When Cs₂BaEuI₆ (No. 143) is calculated with PBE, the total magnetic moment per atom is 0.70 μ_B/atom.
When V₃O (No. 12) is calculated with r²SCAN+rVV10, the total magnetic moment per atom is 0.00 μ_B/atom.